HSE06 predicts that F on O's site in monoclinic HfO2 (P21/c) (on the O site with 3 Hf neighbours at a mean 2.08 Å, net spin 1 μB at charge 0 and 0 μB at charge -1) has a mass-weighted displacement ΔQ between the charge states (0/-1) of 2.21 amu^½ Å and a largest displacement of an atom between the charge states (0/-1) of 0.13 Å.
rev-vdW-DF2 predicts that solid W(dmamp)2(NtBu)2 (molecular solid, space group: P-1, formula units per primitive cell: 2) (remark: this method missed its lab check on differences between like compounds) has a change in zero-point energy on sublimation of -2.8 kJ/mol.
transition-state theory on rev-vdW-DF2//r2SCAN+rVV10 predicts that the reaction Si-H* + BuSH → Si-SBu* + H2 (BuSH = butanethiol) on Si(100)-(2×1):H with one H per dimer atom (surface cell area 1.18 nm², p = 10 Pa) (remark: this method missed its lab check on sticking probabilities; with estimated vibrations) has a log10 of the rate constant of the reaction from the adsorbed state in s⁻¹ (250 °C) of -2.2.
r²SCAN predicts that an O atom (bonded to 1 In and 2 Zn; 3.01 Å from the defect) at an O vacancy (charge 0; the missing O was bonded to 1 Ga and 2 Zn; nearest metals Zn at 1.5 Å, Ga at 1.7 Å, Zn at 1.9 Å, Zn at 3.2 Å and Zn at 3.5 Å) in amorphous InGaZnO4 (cooled at 3 K/ps) (remark: not checked against measurements; a learned potential made the glass; with the core hole its sign may differ) has an initial-state O 1s binding-energy shift (relative to its element's mean in the defect-free film) of 0.11 eV and an initial-state O 1s binding-energy shift (relative to the same atom without the defect) of 0.27 eV.
HSE06 (relaxed in HSE06) predicts that an H at an O vacancy site in amorphous In Zn oxide with In and Zn in the atomic ratio 2:1 (over 11 sampled electron-trap-capable sites, E$_{C}$ − E$_{F}$ = 0 eV) (remark: a learned potential made the glass; not checked against measurements) has a share of sites whose stable charge is +1 of 100 %.
detailed balance with unit sticking on optB88-vdW//rev-vdW-DF2 predicts that AlBr_ads on molybdenum (321) (remark: the same calculation in rev-vdW-DF2 missed its lab check on binding energies; some starts fell apart, so it may be short-lived) has a log10 of the desorption rate constant in s⁻¹ (200 °C) of -22.0, a log10 of the desorption rate constant in s⁻¹ (300 °C) of -15.4 and a log10 of the desorption rate constant in s⁻¹ (400 °C) of -10.7.
B2GP-PLYP-D3(BJ)//ωB97X-D3(BJ) predicts that the gas-phase dissociative ionization e⁻ + Zn(CH2Ph)Cl → ZnCl⁺ + CH2Ph + 2 e⁻ (remark: not checked against measurements; spin-contaminated) has a thermochemical threshold energy at 0 K of 11.68 eV.
PBEsol predicts that Mg-doped m-HfO$_{2}$ (P21/c), 6.25 cat% Mg, with 3.12% compensating O vacancies (fully relaxed Hf$_{30}$Mg$_{2}$O$_{62}$ supercell, one special quasi-random structure) has a mean static permittivity (at fixed strain) of 17.4, a lowest principal static permittivity (at fixed strain) of 15.0, a middle principal static permittivity (at fixed strain) of 18.1 and a highest principal static permittivity (at fixed strain) of 19.1.
PBE0-D3(BJ)//ωB97X-D3(BJ) gives the gas-phase formation of TiClI3 and SiH2ClI from TiI4 and SiH2Cl2 via ligand exchange (remark: not checked against measurements) a reaction enthalpy at 298 K of 6.0 kJ/mol.
transition-state theory on HSE06-D3(BJ)//r2SCAN+rVV10 gives tetrakis(dimethylamido)zirconium adsorbed on amorphous Al2O3 with 7.2 OH per nm² (1.11 nm² cell, gas at 10 Pa) (remark: not checked against measurements; crowded by its periodic images; includes a surface proton's move; one patch of a glass that a learned potential made; the slab has a lower form) a log10 of the equilibrium fractional coverage by the intact molecule, ignoring reactions (250 °C) of -0.6.
transition-state theory on r2SCAN+rVV10 predicts that one NO molecule in densified a-SiO$_{2}$ (remark: not checked against measurements; the glass is a bond-switching model; the search can miss sites where the gas takes an electron or reacts; uncertain by an order of magnitude or more; a real film may be far more permeable; in some cells a lower path may be missing) has a log10 of the permeability in mol/(m s Pa) (dilute gas, 25 °C, median over 5 cells) of -41.7, a log10 of the permeability in mol/(m s Pa) (dilute gas, 200 °C, median over 5 cells) of -32.1, a log10 of the permeability in mol/(m s Pa) (dilute gas, 400 °C, median over 5 cells) of -27.2 and a log10 of the permeability in mol/(m s Pa) (dilute gas, 900 °C, median over 5 cells) of -22.1.
B2GP-PLYP-D3(BJ)//ωB97X-D3(BJ) gives the CF$_{3}$CHFCHF + F⁺ + 2e⁻ channel in the electron ionization of gas-phase CF$_{3}$CHFCHF$_{2}$ (parent molecule: 1,1,1,2,3,3-hexafluoropropane) (remark: this method's mean absolute error is over its lab check's limit) a thermochemical threshold energy at 0 K of 22.25 eV.
r2SCAN-D4//ωB97X-D3(BJ) gives the gas-phase dissociative ionization e⁻ + HBr → Br⁺ + H + 2 e⁻ (remark: not checked against measurements) a thermochemical threshold energy at 0 K of 15.50 eV.
LAK on r2SCAN geometries gives an O atom (neighbours Ga at 1.92 Å (which has 4 O), Ga at 1.92 Å (3 O), Zn at 2.00 Å (4 O), Zn at 2.03 Å (5 O); 2.89 Å from the defect) at an O vacancy (charge +1; the missing O was bonded to 1 In, 1 Ga and 1 Zn; nearest metals Zn at 1.7 Å, Ga at 1.9 Å, In at 2.6 Å, Ga at 3.0 Å and Ga at 3.0 Å) in amorphous oxide with a metal composition of In:Ga:Zn = 1:3:2 (remark: not checked against measurements; a learned potential made the glass; this form is never the stable one in HSE06) an isotropic ¹⁷O hyperfine coupling of -50.2 MHz, a principal ¹⁷O hyperfine value (smallest in size) of -40.4 MHz, a principal ¹⁷O hyperfine value (middle in size) of -40.5 MHz and a principal ¹⁷O hyperfine value (largest in size) of -69.9 MHz.
binary-encounter-Bethe (BEB) theory on Hartree-Fock orbitals with an ωB97M-V threshold gives gaseous EtC≡CEt (name: 3-hexyne) (remark: not checked against measurements) a total electron-impact ionization cross section at 70 eV of 14.9 Å², a total electron-impact ionization cross section at 100 eV of 14.5 Å², a total electron-impact ionization cross section at 200 eV of 11.4 Å², a total electron-impact ionization cross section at 500 eV of 6.65 Å² and a total electron-impact ionization cross section at 1000 eV of 4.02 Å².
r2SCAN+rVV10 gives a wurtzite GaN (0001) slab model (space group P63mc, 3 cation layers, no substrate) (2×2 cell (35 Å²), adsorbed ion pairs at 3 per cell, F⁻ on the positive face, H⁺ on the negative face) (remark: not checked against measurements) a mean bond length in cation layer 1 (counted from the polarization's positive face) of 1.981 Å, a mean bond length in cation layer 2 (counted from the polarization's positive face) of 1.951 Å and a mean bond length in cation layer 3 (counted from the polarization's positive face) of 1.937 Å.
rev-vdW-DF2 gives SiF$_{2}$ on Si-terminated Mo$_{3}$Si(110) a zero-point energy change on adsorption of 0.05 eV, a net Bader charge on the adsorbate of -0.13 e, a work function change on adsorption (one adsorbate per 1.35 nm²) of 0.41 eV and a highest harmonic wavenumber of the adsorbate of 828 cm-1.
r2SCAN molecular dynamics gives a recoiling N atom in Si$_{3}$N$_{4}$ (trisilicon tetranitride) (prototype: β-Si$_{3}$N$_{4}$, PKA site: on 3-fold axis, CN = 3 (Si), cell: 182 atoms, T = 0 K, PKA direction: [-0.17 -0.01 0.19 -1], angle to PKA→bonded neighbor vector: 70°, impact parameter b = 1.2 Å for N 3.8 Å ahead, E$_{PKA}$ = 15.7 eV, one trajectory) a time of the highest potential energy of 38.7 fs, a distance of the struck atom from its site (at the highest potential energy) of 1.99 Å, a closest N-N approach in the cell of 1.54 Å, a closest N-Si approach in the cell of 1.48 Å and a closest Si-Si approach in the cell of 2.38 Å.
LAK on r2SCAN geometries predicts that an In atom (bonded to 5 O at 2.10 to 2.26 Å) in amorphous oxide of In and Zn in the atomic ratio 1:3 (melt-quench model no. 1, without defects) (remark: such values missed their lab check, which had only other elements; a learned potential made the glass) has a quadrupole coupling C_Q of ¹¹⁵In of 244 MHz.
RPBE//rev-vdW-DF2 predicts that the reaction Al(N(CH3)2)2(Me-amd)* → Al(N(CH3)2)(Me-amd)* + N(CH3)2* on Al/Sc-terminated Al3Sc(111) (Me-amd: N,N'-dimethylacetamidinate) (remark: the barrier may be too low, as DFT didn't follow the whole path) has an activation barrier from the adsorbed reactant of 0.51 eV and an energy of the transition state relative to the gas-phase reactant of 0.57 eV.
RPBE//rev-vdW-DF2 gives an adlayer of atomic O on W(110) (1.14 nm² cell) (remark: the surface itself rearranges; lies above a mixture of thinner and denser layers in rev-vdW-DF2; may be far too high, as forms that rebuild the surface were set aside) a mean formation energy per adsorbate (15.8 per nm², against O2(g)) of -3.18 eV.
transition-state theory on ωB97M(2)//PBE0-D3(BJ) predicts that the gas-phase reaction Si(NMe2)3(O2CH) → SiH(NMe2)3 + CO2 (remark: not checked against measurements) has a log10 of the high-pressure rate constant in s⁻¹ (200 °C) of -12.4, a log10 of the high-pressure rate constant in s⁻¹ (300 °C) of -8.0 and a log10 of the high-pressure rate constant in s⁻¹ (400 °C) of -4.9.
ωB97M-V without VV10//ωB97X-D3(BJ) gives gaseous BMe(OEt) (name: ethoxo(methyl)boron) a dipole moment of 1.18 D.
transition-state theory on rev-vdW-DF2//r2SCAN+rVV10 predicts that the reaction MoCl5 → MoCl4* + Cl* at a full inhibitor layer of acetylacetone (enol) (bound by Hacac → C5H7O2* + ½ H2; 3.4 per nm²) on TiN (100), bare (surface cell area 1.78 nm², p = 10 Pa) (remark: not checked against measurements; a product has no bond to the surface, and might desorb; each molecule is taken to wait as the bound ion; the adsorbed precursor is ionized, so this holds only at about one per cell; the product can fall back, so it assumes a further step that takes 1 s; with estimated vibrations) has a log10 of the net rate per site in s⁻¹, ignoring competing reactions (250 °C) of -6.0, a log10 of the net rate per site in s⁻¹, ignoring competing reactions (400 °C) of -5.3 and a log10 of the net rate per site in s⁻¹, ignoring competing reactions (550 °C) of -6.6.
ωB97X-D3(BJ) predicts that gaseous SnCl(OEt) (name: chloro(ethoxo)tin) has a Sn-Cl distance of 2.376 Å, a Sn-O distance of 1.952 Å and a Cl-Sn-O angle of 98 degrees.
PBE0-D3(BJ)//ωB97X-D3(BJ) predicts that the InHBr + Br⁺ + 2e⁻ channel in the electron ionization of gas-phase InHBr$_{2}$ (remark: not checked against measurements) has a thermochemical threshold energy at 0 K of 15.12 eV.
HSE06 ΔSCF on r2SCAN+rVV10 geometries gives an O atom (in ClMoO2; bonded to Mo, and to Zn of the surface) of the adsorbed product of the step O-H* + MoO2Cl2 → O-MoO2Cl* + HCl on hydroxylated w-ZnO(0001) with a bridging OH coverage of 5.6 nm⁻² (adsorbed at an areal density of 0.92/nm²) (remark: its lab check passed, but had no case like this; the slab has an unscreened polarization field; the slab's own field lowers the top's lines by roughly 0.2 eV against the substrate's; the product may have lower forms; less sure, as electrons probably drifted into a level that the hole pulls down) a core-level O 1s binding energy (from the vacuum level of the adsorbate-free surface, calibrated to one measured line) of 533.61 eV and a core-level O 1s binding-energy shift (relative to the substrate's own line) of 0.49 eV.
r2SCAN+rVV10 gives Mg and Hf co-doped wurtzite Al$_{0.75}$Sc$_{0.25}$N (8.33% and 8.33% of cation sites, respectively) (fully relaxed Al$_{28}$Sc$_{12}$Hf$_{4}$Mg$_{4}$N$_{48}$ supercell, one special quasi-random structure) an effective coordination number of Al of 3.9, a mean bond length of Al of 1.905 Å, an effective coordination number of Hf of 4.0, a mean bond length of Hf of 2.040 Å, an effective coordination number of Sc of 4.0 and a mean bond length of Sc of 2.084 Å.
ωB97M(2)//PBE0-D3(BJ) predicts that the gas-phase reaction Rh(EtCp)(cod) + NH3 → Rh(NH2)(cod) + EtCpH (cod: 1,5-cyclooctadiene) (remark: not checked against measurements) has a reaction enthalpy at 298 K of 242.0 kJ/mol.
scalar-relativistic LDA predicts that an isolated pair of neutral Cl and Ag atoms (lowest electronic state found, head-on collision, by centre-of-mass energy) (remark: not checked against measurements) has a distance of closest approach (at 1 eV) of 1.677 Å, a distance of closest approach (at 3 eV) of 1.614 Å, a distance of closest approach (at 10 eV) of 1.470 Å, a distance of closest approach (at 30 eV) of 1.270 Å, a distance of closest approach (at 100 eV) of 1.015 Å and a distance of closest approach (at 300 eV) of 0.797 Å.
r2SCAN+rVV10 predicts that atomic Cl adsorbed on bare Pt(111) (coverage 0.94 per nm²) (remark: this method missed its lab check; the program warned about an electronic state) has an adsorption energy (negative if bound) of -3.00 eV and an adsorption energy (against half a free Cl2 molecule) of -1.69 eV.
LAK on r2SCAN geometries gives an In atom (bonded to 6 O at 2.09 to 2.48 Å) in amorphous oxide with a metal composition of In:Ga:Zn = 4:1:1 (melt-quench model no. 3, without defects) (remark: such values missed their lab check, which had only other elements; a learned potential made the glass) a quadrupole coupling C_Q of ¹¹⁵In of 278 MHz.